Simulation summary

a-InGaZnO4 (cooling rate 3 K/ps), interstitial H (charge 0; as H on metal; nearest metals Zn at 1.7 Å, Zn at 1.8 Å, Ga at 2.9 Å, Zn at 3.4 Å and Zn at 3.5 Å) / LAK on r2SCAN geometries (remark: not checked against measurements; a learned potential made the glass; this form is never the stable one in HSE06) / standard deviation of the full EPR spectrum due to In, Ga and H hyperfine splittings: 17.4 mT / second-moment width √M2 of the full In, Ga and H ESR hyperfine envelope omitting the nucleus with the largest share of M2: 12.8 mT / normalized participation ratio of the spin density (~170-atom cell): 0.047